Co₄Nb₄Si₇ (I4/mmm, No. 139); r2SCAN; shear modulus G: 139 GPa; Young's modulus (Y): 347 GPa